Simulation summary

| Compound | Space group | Case | Functional | Result |
|---|---|---|---|---|
| HfO2 | - | O primary knock-on atom (PKA), monoclinic baddeleyite structure, axes a < b < c, β = 99°, bonded to 4 Hf, 192-atom cell at 0 K, kicked about 3° off [010], 48° from pointing at a bonded neighbour, on a line that passes 0.4 Å from the O atom 2.7 Å ahead | r2SCAN molecular dynamics | max. PKA displacement (E_PKA = 11.9 eV) 1.39 Å; max. PKA displacement (E_PKA = 14.3 eV) 1.58 Å; max. PKA displacement (E_PKA = 17.2 eV) 1.88 Å; max. PKA displacement (E_PKA = 20.6 eV) 2.37 Å; max. PKA displacement (E_PKA = 22.6 eV) 2.61 Å |
| SiGe | F-43m | recoiling Ge atom, bonded to 4 Si, 144-atom cell at 0 K, kicked about 3° off [-1-1-1], 3° from pointing at a bonded neighbour, on a line that passes 0.1 Å from the Si atom 2.4 Å ahead | r2SCAN molecular dynamics | max. PKA displacement (E_PKA = 6.91 eV) 1.41 Å; max. PKA displacement (E_PKA = 8.29 eV) 1.96 Å; max. PKA displacement (E_PKA = 9.95 eV) 2.21 Å; max. PKA displacement (E_PKA = 10.9 eV) 1.38 Å; max. PKA displacement (E_PKA = 11.9 eV) 1.94 Å |
| Si | Fd-3m | Si primary knock-on atom (PKA), bonded to 4 Si, 144-atom cell at 0 K, kicked along [-0.33 -0.95 -1], 49° from pointing at a bonded neighbour, on a line that passes 0.9 Å from the Si atom 3.7 Å ahead | r2SCAN molecular dynamics | max. PKA displacement (E_PKA = 6.91 eV) 2.15 Å; max. PKA displacement (E_PKA = 8.29 eV) 2.55 Å; max. PKA displacement (E_PKA = 9.95 eV) 3.03 Å; max. PKA displacement (E_PKA = 10.9 eV) 3.36 Å; max. PKA displacement (E_PKA = 11.9 eV) 4.92 Å |
| Si3N4 | - | N primary knock-on atom (PKA), β-Si3N4 structure, off the threefold axes, bonded to 3 Si, 182-atom cell at 0 K, kicked about 3° off the line of one of its bonds, towards that neighbour, 3° from pointing at a bonded neighbour, 90° from the c axis, on a line that passes 0.1 Å from the Si atom 1.7 Å ahead | r2SCAN molecular dynamics | max. PKA displacement (E_PKA = 35.7 eV) 1.48 Å; max. PKA displacement (E_PKA = 42.8 eV) 1.65 Å; max. PKA displacement (E_PKA = 46.9 eV) 1.74 Å; max. PKA displacement (E_PKA = 51.4 eV) 1.82 Å |
| AlN | P63mc | recoiling N atom, wurtzite structure, bonded to 4 Al, 192-atom cell at 0 K, kicked about 3° off [11-20], 38° from pointing at a bonded neighbour, on a line that passes 0.2 Å from the N atom 3.1 Å ahead | r2SCAN molecular dynamics | max. PKA displacement (E_PKA = 11.9 eV) 1.51 Å; max. PKA displacement (E_PKA = 14.3 eV) 1.73 Å; max. PKA displacement (E_PKA = 17.2 eV) 2.29 Å; max. PKA displacement (E_PKA = 18.8 eV) 2.85 Å; max. PKA displacement (E_PKA = 20.6 eV) 3.73 Å |
| Al2O3 | - | O primary knock-on atom (PKA), corundum structure, bonded to 4 Al, 190-atom cell at 0 K, kicked along [-0.23 1 -0.77 0.51], 55° from pointing at a bonded neighbour, on a line that passes 0.7 Å from the O atom 2.6 Å ahead | r2SCAN molecular dynamics | max. PKA displacement (E_PKA = 11.9 eV) 1.42 Å; max. PKA displacement (E_PKA = 14.3 eV) 1.59 Å; max. PKA displacement (E_PKA = 17.2 eV) 1.82 Å; max. PKA displacement (E_PKA = 20.6 eV) 2.42 Å; max. PKA displacement (E_PKA = 24.8 eV) 3.47 Å; max. PKA displacement (E_PKA = 29.7 eV) 3.74 Å |
| SiO2 | - | recoiling Si atom, α-quartz structure, bonded to 4 O, 180-atom cell at 0 K, kicked along [-0.76 1 -0.24 0.7], 9° from pointing at a bonded neighbour, on a line that passes 0.2 Å from the O atom 1.6 Å ahead | r2SCAN molecular dynamics | max. PKA displacement (E_PKA = 29.7 eV) 1.07 Å |